Calculated properties

When La4O2TeS3 [#8] is calculated with DFT-r2SCAN, the average distance between S and its 7 nearest neighbours is 3.124 Å and the average distance between Te and its 7 nearest neighbours is 3.241 Å.
When La4O2Te3S [#8] is calculated with DFT-r2SCAN, the average distance between S and its 7 nearest neighbours is 3.208 Å and the average distance between Te and its 7 nearest neighbours is 3.333 Å.